Calculations on Zn_i at the Ga core of the perfect 60° dislocation in GaAs [No. 216] (Burgers vector 1/2⟨110⟩, line along ⟨110⟩, glide plane (111), core structure: glide set, with a 5/7 ring and a single period, one defect per 16.0 Å of line) with r2SCAN (remark: this method missed its lab check in Si; the core shifts or is rebuilt, so it depends on the defects' spacing) yield a binding energy to the dislocation (positive = attractive) for a mid-gap Fermi level, charge state 0 at the core and +2 in the bulk of 1.44 eV and a binding energy to the dislocation in charge state 0 (positive = attractive) of 1.58 eV.
Calculations on Mn on Al's site at the As core of the perfect 60° dislocation in AlAs [No. 216] (Burgers vector 1/2⟨110⟩, line along ⟨110⟩, glide plane (111), core structure: glide set, with a 5/7 ring and a single period, one defect per 16.1 Å of line) with r2SCAN (remark: this method missed its lab check in Si; includes the potential of a charged line, which depends on the cell) yield a binding energy to the dislocation (positive = attractive) for a mid-gap Fermi level, charge state +1 at the core and -1 in the bulk of 0.30 eV, a binding energy to the dislocation in charge state +1 (positive = attractive) of 1.68 eV and a binding energy to the dislocation in charge state -1 (positive = attractive) of 0.42 eV.
Calculations on Fe on Si's site at the C core of the basal 90° Shockley partial in SiC [P63mc] (4H polytype, Burgers vector 1/3⟨1-100⟩, line along ⟨11-20⟩, glide plane (0001), core structure: glide set, with the double-period reconstruction, one defect per 12.3 Å of line) with HSE06 on r2SCAN geometries (remark: the same calculation in r2SCAN missed its lab check in Si) yield a binding energy to the dislocation (positive = attractive) for a mid-gap Fermi level, charge state 0 at the core and -1 in the bulk of 0.70 eV, a binding energy to the dislocation in charge state 0 (positive = attractive) of 1.39 eV, a binding energy to the dislocation in charge state -1 (positive = attractive) of 0.65 eV and a binding energy to the dislocation in charge state -2 (positive = attractive) of 0.89 eV.
With r2SCAN, we obtain for B substituting for Ga at a c-type threading screw dislocation (TSD) in GaN [No. 186] (Burgers vector [0001], line along [0001], lowest core structure found, one defect per 10.4 Å of line) (remark: this method missed its lab check in Si; the core shifts or is rebuilt, so it depends on the defects' spacing) a dislocation binding energy for a Fermi level 1.02 eV above the valence band maximum, positive if attractive of 2.50 eV and a dislocation binding energy for a Fermi level 2.25 eV above the valence band maximum, positive if attractive of 2.20 eV.
Calculations on Cu substituting for In at the P core of the Lomer edge dislocation in InP [No. 216] (Burgers vector 1/2⟨110⟩, line along ⟨110⟩, glide plane (001), core structure: 5/7 ring, one defect per 16.7 Å of line) with HSE06 on r2SCAN geometries (remark: the same calculation in r2SCAN missed its lab check in Si; includes the potential of a charged line, which depends on the cell; the crystal between the cell's cores is strongly sheared) yield a binding energy to the dislocation (positive = attractive) for a mid-gap Fermi level, charge state -1 at the core and -2 in the bulk of 1.08 eV, a binding energy to the dislocation in charge state -1 (positive = attractive) of 1.10 eV and a binding energy to the dislocation in charge state -2 (positive = attractive) of 0.82 eV.
Calculations on substitutional V on the Si site at a perfect 60° dislocation in Si [No. 227] (Burgers vector 1/2⟨110⟩, line along ⟨110⟩, glide plane (111), core structure: glide set, with a 5/7 ring and its core atoms paired along the line, one defect per 15.4 Å of line) with HSE06 on r2SCAN geometries (remark: the same calculation in r2SCAN missed its lab check) yield a dislocation binding energy for a Fermi level 0.23 eV above the valence band maximum, positive if attractive of 1.49 eV and a dislocation binding energy for a Fermi level 0.73 eV above the valence band maximum, positive if attractive of 0.99 eV.
With r2SCAN, we obtain for Mg_Al at the perfect basal screw dislocation in AlN [No. 186] (Burgers vector 1/3⟨11-20⟩, line along ⟨11-20⟩, core structure: shuffle set, in the middle of a six-membered ring, one defect per 12.4 Å of line) (remark: this method missed its lab check in Si) a dislocation binding energy for a Fermi level 0.28 eV above the valence band maximum, positive if attractive of 1.39 eV and a dislocation binding energy for a Fermi level 4.6 eV above the valence band maximum, positive if attractive of 0.92 eV.
With HSE06 on r2SCAN geometries, we obtain for substitutional S on the P site at the Ga-core 30° Shockley partial in GaP [No. 216] (Burgers vector 1/6⟨112⟩, line along ⟨110⟩, glide plane (111), core structure: glide set, with its core atoms paired along the line, one defect per 15.4 Å of line) (remark: the same calculation in r2SCAN missed its lab check in Si; includes the potential of a charged line, which depends on the cell) a binding energy to the dislocation in charge state +1 (positive = attractive) of 0.42 eV.